Compound  Space group  Functional  Remark  Formation energy referenced to the R3c phases of GaAlO3 and GaInO3 [meV per atom]
Ga2AlInO6  R3  RPBE+D3  doubtful: it includes the strain energy of another functional's geometry  22.48